DFT results

Task: estimate the r2SCAN shifted to the HSE06 gap + spin-orbit coupling result for Cs2TlYF6 (Fm-3m, cubic).
Answer: direct optical absorption onset E_onset at 10 μm⁻¹ 5.85 eV, direct-transition absorption coefficient α(589 nm) 0.00 per μm and photovoltaic efficiency limit of a 0.5 μm film from direct optical transitions 0.0 %

Q: What does r2SCAN+U shifted to the HSE06 gap give for Mn2Sc2O7 (Fd-3m, cubic)?
A: The direct optical absorption onset E_onset at 10 μm⁻¹ is 3.51 eV, the direct-transition absorption coefficient α(589 nm) is 0.00 per μm and the photovoltaic efficiency limit of a 0.5 μm film from direct optical transitions is 5.0 %.